{"compound": "Nb2C (diniobium carbide)", "space_group": "#164", "system": "As atom occupying a Nb lattice site, 1 out of 18", "method": "HSE06", "near-Fermi-level density of states (DOS, window half-width ≈ 0.4 eV) [states/eV per atom]": 0.267}
{"compound": "MoB3", "space_group": "R-3m", "system": "P substituting for B, 1 in 24", "method": "HSE06", "near-Fermi-level density of states (DOS, window half-width ≈ 0.4 eV) [states/eV per atom]": 0.136}
{"compound": "W4C3Si", "space_group": "#194", "system": "In atom occupying a Si lattice site, with 25% indium", "method": "HSE06", "near-Fermi-level density of states (DOS, window half-width ≈ 0.4 eV) [states/eV per atom]": 0.366}
{"compound": "Au6Sr2Ge3", "space_group": "#157", "system": "neutral missing Sr atom, 33-atom simulation cell", "method": "HSE06", "near-Fermi-level density of states (DOS, window half-width ≈ 0.4 eV) [states/eV per atom]": 0.348}
{"compound": "MnFe5Ni4", "space_group": "Pmmm", "method": "r2SCAN", "near-Fermi-level density of states (DOS, window half-width ≈ 0.4 eV) [states/eV per atom]": 0.665, "near-E_F spin polarization [%]": -55.13, "maximum local spin moment [μB]": 3.474}
{"compound": "Ba2IrO6", "space_group": "P63mc", "system": "neutral Ir vacancy, 54-atom cell", "method": "OFR2", "near-Fermi-level density of states (DOS, window half-width ≈ 0.4 eV) [states/eV per atom]": 0.549}
{"compound": "Ta2TiK3O9", "space_group": "#164", "method": "HSE06", "near-Fermi-level density of states (DOS, window half-width ≈ 0.4 eV) [states/eV per atom]": 0.326}
{"compound": "GaMgBa", "space_group": "#129", "method": "PBEsol", "near-Fermi-level density of states (DOS, window half-width ≈ 0.4 eV) [states/eV per atom]": 0.753}
{"compound": "Zr5Sb3Se", "space_group": "P63/mcm", "method": "PBEsol", "near-Fermi-level density of states (DOS, window half-width ≈ 0.4 eV) [states/eV per atom]": 0.579}
{"compound": "ZnLaMg", "space_group": "#157", "system": "Li atom occupying a Zn lattice site (next to 6 La and 3 Mg), 1 out of 9", "method": "optB88-vdW", "near-Fermi-level density of states (DOS, window half-width ≈ 0.4 eV) [states/eV per atom]": 0.868}
{"compound": "FeCaPN", "space_group": "#129", "method": "optB88-vdW", "near-Fermi-level density of states (DOS, window half-width ≈ 0.4 eV) [states/eV per atom]": 0.371}
{"compound": "FeY6Sb2", "space_group": "#189", "system": "Pb atom occupying a Sb lattice site, 1 out of 6", "method": "optB88-vdW", "near-Fermi-level density of states (DOS, window half-width ≈ 0.4 eV) [states/eV per atom]": 1.062, "near-E_F spin polarization [%]": 4.58, "net magnetic moment of the simulation cell (spin only) [μB]": 0.792, "maximum local spin moment [μB]": 1.221}